First-principles data

wurtzite ZnO in P63mc, vanadium (V, which isn't a vacancy) on Zn's site, net spin 0 μB at charge +3 and 1 μB at charge +2 by HSE06 => offset ΔQ of the potential energy curve minima for charge states +3 and +2 2.25 amu^½ Å, maximum ionic displacement between the +3 and +2 charge states 0.10 Å
gaseous Sb(SMe)3, name: tris(methanethiolato)antimony by ωB97X-D3(BJ) => smallest antimony–sulfur internuclear separation (central atom to ligand) 2.388 Å, longest Sb(center)–S(ligand) distance 2.394 Å, minimum S-Sb-S angle 91 °, largest S–Sb–S bond angle 99 °
GaP, Nb_Ga defect, N↑ − N↓ equivalent to 2 μB at q = 0 and 1 μB at q = -1 by r2SCAN (remark: the spin is unsure; such energies were too low in their lab check) => vertical photoionisation energy for electron release from charge state -1 0.11 eV, classical (Franck-Condon) emission energy for radiative hole capture at charge -1 1.74 eV
GaN, Ca_Ga-Mg_Ga complex, charge -1, spin 1/2, about Cs symmetry, nucleus: Ga with 4 N at 1.90 to 1.97 Å, 3.43 Å from the atom with the most spin, mean of 2 alike by HSE06 (remark: the isotropic part lacks core polarization) => ⁶⁹Ga principal hyperfine coupling constant (smallest in magnitude) -2.22 MHz, ⁶⁹Ga A-tensor eigenvalue of intermediate magnitude -3.30 MHz, ⁶⁹Ga principal hyperfine coupling constant (largest in magnitude) -3.75 MHz
the reaction SiH3CH3* → CH3* + SiH3* on Si-terminated C54-TiSi2(111) precovered with 10.3 CH3 per nm², 1.36 nm² cell by rev-vdW-DF2 (remark: this method missed its lab check on clean surfaces' barriers; the layer has a lower arrangement that the search missed; the surface itself rearranges; counts from the reactant's rearranged layer; may include a further rebuilding of the surface; the barrier may be too low, as DFT didn't follow the whole path) => saddle-point energy with respect to the gaseous reactant 2.75 eV
CdTe, B_i defect by HSE06 (remark: a lower state may be missing; spin-orbit coupling matters here, and is left out; this method missed its lab check) => (3+/+) transition level above the valence band 0.43 eV, (3+/+) transition level below the conduction band 1.15 eV
AlN(0001), with three F for every four top Al atoms, surface Al atom (bonded to 3 N, and to Cl of the adsorbate; 1.8 Å below the adsorbate-free surface's top heavy atom) beside intact adsorbed SiMe3Cl, coverage 1.00 per nm² by PBEsol ΔSCF on r2SCAN+rVV10 geometries (remark: its lab check passed, but had no case like this; the slab has an unscreened polarization field; the slab's own field lowers the top's lines by roughly 0.55 eV against the substrate's; at best metastable, as a reacted form is lower; a bond of the surface opens) => Al 2p3/2 chemical shift referenced to the substrate's own Al 2p3/2 line 0.43 eV
amorphous Ga-Zn oxide (Ga:Zn = 1:2), Ga atom (with a share of the trapped electrons; neighbours O at 1.87, 1.89 and 1.93 Å; nearest metal Zn at 2.43 Å; 4.1 Å from the defect) at interstitial H (charge -1; as a hydroxyl; nearest metals Ga at 2.3 Å, Zn at 2.4 Å, Zn at 2.6 Å, Zn at 2.7 Å and Zn at 3.0 Å) by LAK ΔSCF on r2SCAN geometries (remark: not checked against measurements; a learned potential made the glass; metals trap two of the electrons, and in HSE06 such forms are almost never as stable as charge +1; includes a lasting rearrangement of the glass; without the cell's charged background, about 0.2 eV higher per unit of positive charge) => Ga 2p XPS binding energy shift vs. the mean over Ga atoms in the defect-free film -1.00 eV
bare monoclinic HfO2(-111), surface Hf atom (bonded to 6 O, and to I of the adsorbate; 1.4 Å below the adsorbate-free surface's top heavy atom; one of 4 alike) beside reacted TiI4 (split into I3Ti (on Hf and O) and I (on Hf)), coverage 0.76 per nm² by r2SCAN on r2SCAN+rVV10 geometries (remark: other products may be lower) => ground-state QTAIM charge of Hf 2.60 e, Bader charge of Hf with the core hole (hole charge included) 2.69 e, initial-state ΔBE(Hf 4f7/2) range across like atoms (max − min) 0.43 eV
isolated O adatom on Ta(100) by r2SCAN+rVV10 (remark: not checked against measurements) => E_ads (vs. isolated atom, negative = bound) -7.899 eV
isolated Al adatom at the A step of stepped Os(0001) (square microfacet) by transition-state theory on PBEsol with r2SCAN+rVV10's prefactor (remark: the same calculation in r2SCAN+rVV10 missed its lab check on barriers) => edge-diffusion jump rate per path along the base of the step at 25 °C 0.14 s⁻¹, edge-diffusion jump rate per path along the base of the step at 100 °C 78 s⁻¹, edge-diffusion jump rate per path along the base of the step at 250 °C 110000 s⁻¹, edge-diffusion jump rate per path along the base of the step at 400 °C 6e+06 s⁻¹
polar orthorhombic (Pca21) Hf0.5Zr0.5O2 with Ba on 3.12% of the cation sites and W on 3.12% of the cation sites, stress-free, one quasi-random Hf15Zr15BaWO64 cell, single domain, axis 1 the long one and 3 along the polarization as counted from fluorite by r2SCAN (remark: not checked against measurements) => e33 -1.89 C m⁻², e31 -3.31 C m⁻², e32 -1.96 C m⁻², e15 -0.47 C m⁻², e24 0.69 C m⁻²